Computed values

At the r2SCAN level, InAl3P3As in Pmm2 (at 1.5 GPa) (remark: without LO-TO splitting) shows a top zone-centre optical mode of 457 1/cm. At the SevenNet-l3i5+D3(BJ) (machine-learned potential) level, YGaCO in R3̄m, no. 166 (on the lattice of ScGaCO) (remark: without LO-TO splitting) shows a top zone-centre optical mode of 716 1/cm. At the SevenNet-l3i5 (machine-learned potential) level, cubic perovskite yttrium monoaluminate (remark: without LO-TO splitting) shows a top zone-centre optical mode of 726 1/cm. At the HSE06 level, TaAgZnIn in P4mm, no. 99 (on the lattice of ZrAgZnIn) (remark: without LO-TO splitting) shows a top zone-centre optical mode of 173 1/cm.